DFT results

G0W0@r²SCAN predicts that Sr3Sn4 (space group #63) has a G0W0 quasiparticle lifetime of electrons 2 eV above the Fermi level of 5.9 fs, a hot-electron inelastic mean free path at 2 eV calculated with G0W0 of 2.1 nm, a hot-electron inelastic mean free path at 5 eV calculated with G0W0 of 0.6 nm, a τh at 2 eV (G₀W₀) of 3.1 fs and an inelastic scattering length of holes at 2 eV in the G0W0 approximation of 1.1 nm.

G0W0@r²SCAN gives Sc2CoGa8 (space group P4/mmm) a G0W0 quasiparticle lifetime of electrons 2 eV above the Fermi level of 12.1 fs, a hot-electron inelastic mean free path at 2 eV calculated with G0W0 of 4.4 nm, a hot-electron inelastic mean free path at 5 eV calculated with G0W0 of 1.0 nm, a τh at 2 eV (G₀W₀) of 6.7 fs and an inelastic scattering length of holes at 2 eV in the G0W0 approximation of 2.5 nm.

G0W0@r²SCAN gives CaMgAl3 (space group I-4m2) a G0W0 quasiparticle lifetime of electrons 2 eV above the Fermi level of 10.7 fs, a hot-electron inelastic mean free path at 2 eV calculated with G0W0 of 6.8 nm, a hot-electron inelastic mean free path at 5 eV calculated with G0W0 of 0.89 nm, a τh at 2 eV (G₀W₀) of 5.9 fs and an inelastic scattering length of holes at 2 eV in the G0W0 approximation of 4.1 nm.

G0W0@r²SCAN predicts that Li6TlIn3 (space group P21/m) has a G0W0 quasiparticle lifetime of electrons 2 eV above the Fermi level of 7.5 fs, a hot-electron inelastic mean free path at 2 eV calculated with G0W0 of 5.4 nm, a hot-electron inelastic mean free path at 5 eV calculated with G0W0 of 1.3 nm, a τh at 2 eV (G₀W₀) of 4.7 fs and an inelastic scattering length of holes at 2 eV in the G0W0 approximation of 2.4 nm.

G0W0@r²SCAN predicts that NbMo3 (space group Immm) has a G0W0 quasiparticle lifetime of electrons 2 eV above the Fermi level of 17.0 fs, a hot-electron inelastic mean free path at 2 eV calculated with G0W0 of 8.2 nm, a hot-electron inelastic mean free path at 5 eV calculated with G0W0 of 1.4 nm, a τh at 2 eV (G₀W₀) of 9.3 fs and an inelastic scattering length of holes at 2 eV in the G0W0 approximation of 4.1 nm.

G0W0@r²SCAN gives VIrBe4 (space group #186) (start: r²SCAN) a G0W0 quasiparticle lifetime of electrons 2 eV above the Fermi level of 2.21 fs, a hot-electron inelastic mean free path at 2 eV calculated with G0W0 of 0.7 nm, a τh at 2 eV (G₀W₀) of 8.4 fs, an inelastic scattering length of holes at 2 eV in the G0W0 approximation of 1.9 nm and a hot-electron inelastic mean free path at 5 eV calculated with G0W0 of 0.6 nm.

G0W0@r²SCAN predicts that Sb4As3 (space group #166) has a G0W0 quasiparticle lifetime of electrons 2 eV above the Fermi level of 14.6 fs, a hot-electron inelastic mean free path at 2 eV calculated with G0W0 of 10.9 nm, a hot-electron inelastic mean free path at 5 eV calculated with G0W0 of 1.55 nm, a τh at 2 eV (G₀W₀) of 20.9 fs and an inelastic scattering length of holes at 2 eV in the G0W0 approximation of 15.2 nm.

G0W0@r²SCAN predicts that Zr3GaC (space group #221) has a G0W0 quasiparticle lifetime of electrons 2 eV above the Fermi level of 4.0 fs, a hot-electron inelastic mean free path at 2 eV calculated with G0W0 of 1.68 nm, a hot-electron inelastic mean free path at 5 eV calculated with G0W0 of 0.4 nm, a τh at 2 eV (G₀W₀) of 8.4 fs and an inelastic scattering length of holes at 2 eV in the G0W0 approximation of 2.0 nm.

G0W0@r²SCAN gives Ti4Ir3 (space group #139) (start: r²SCAN) a G0W0 quasiparticle lifetime of electrons 2 eV above the Fermi level of 2.86 fs, a hot-electron inelastic mean free path at 2 eV calculated with G0W0 of 0.9 nm, a τh at 2 eV (G₀W₀) of 7.6 fs, an inelastic scattering length of holes at 2 eV in the G0W0 approximation of 3.3 nm and a hot-electron inelastic mean free path at 5 eV calculated with G0W0 of 0.7 nm.

G0W0@r²SCAN predicts that NbW3 (space group #225) has a G0W0 quasiparticle lifetime of electrons 2 eV above the Fermi level of 24.7 fs, a hot-electron inelastic mean free path at 2 eV calculated with G0W0 of 20.4 nm, a hot-electron inelastic mean free path at 5 eV calculated with G0W0 of 1.8 nm, a τh at 2 eV (G₀W₀) of 11.4 fs and an inelastic scattering length of holes at 2 eV in the G0W0 approximation of 5.2 nm.

G0W0@r²SCAN gives ScMo (space group #221) a G0W0 quasiparticle lifetime of electrons 2 eV above the Fermi level of 5.13 fs, a hot-electron inelastic mean free path at 2 eV calculated with G0W0 of 2.2 nm, a hot-electron inelastic mean free path at 5 eV calculated with G0W0 of 0.5 nm, a τh at 2 eV (G₀W₀) of 2.1 fs and an inelastic scattering length of holes at 2 eV in the G0W0 approximation of 0.6 nm.

G0W0@r²SCAN gives BaPb2Bi2 (space group #139) (start: r²SCAN) a G0W0 quasiparticle lifetime of electrons 2 eV above the Fermi level of 8.1 fs, a hot-electron inelastic mean free path at 2 eV calculated with G0W0 of 4.2 nm, a τh at 2 eV (G₀W₀) of 5.3 fs, an inelastic scattering length of holes at 2 eV in the G0W0 approximation of 2.8 nm and a hot-electron inelastic mean free path at 5 eV calculated with G0W0 of 1.19 nm.

G0W0@r²SCAN gives Mo2IrB2 (space group Pnnm) a G0W0 quasiparticle lifetime of electrons 2 eV above the Fermi level of 6.0 fs, a hot-electron inelastic mean free path at 2 eV calculated with G0W0 of 1.4 nm, a hot-electron inelastic mean free path at 5 eV calculated with G0W0 of 0.6 nm, a τh at 2 eV (G₀W₀) of 7.0 fs and an inelastic scattering length of holes at 2 eV in the G0W0 approximation of 1.9 nm.

G0W0@r²SCAN gives SnTa2Se4 (space group #44) a G0W0 quasiparticle lifetime of electrons 2 eV above the Fermi level of 7.8 fs, a hot-electron inelastic mean free path at 2 eV calculated with G0W0 of 2.2 nm, a hot-electron inelastic mean free path at 5 eV calculated with G0W0 of 0.8 nm, a τh at 2 eV (G₀W₀) of 10.3 fs and an inelastic scattering length of holes at 2 eV in the G0W0 approximation of 3.15 nm.

G0W0@r²SCAN gives Ba2MgCd6 (space group P-3m1) a G0W0 quasiparticle lifetime of electrons 2 eV above the Fermi level of 5.4 fs, a hot-electron inelastic mean free path at 2 eV calculated with G0W0 of 3.1 nm, a hot-electron inelastic mean free path at 5 eV calculated with G0W0 of 0.8 nm, a τh at 2 eV (G₀W₀) of 3.6 fs and an inelastic scattering length of holes at 2 eV in the G0W0 approximation of 1.8 nm.

G0W0@r²SCAN predicts that Nb3B4 (space group #71) has a G0W0 quasiparticle lifetime of electrons 2 eV above the Fermi level of 13.4 fs, a hot-electron inelastic mean free path at 2 eV calculated with G0W0 of 7.3 nm, a hot-electron inelastic mean free path at 5 eV calculated with G0W0 of 1.34 nm, a τh at 2 eV (G₀W₀) of 15.9 fs and an inelastic scattering length of holes at 2 eV in the G0W0 approximation of 5.7 nm.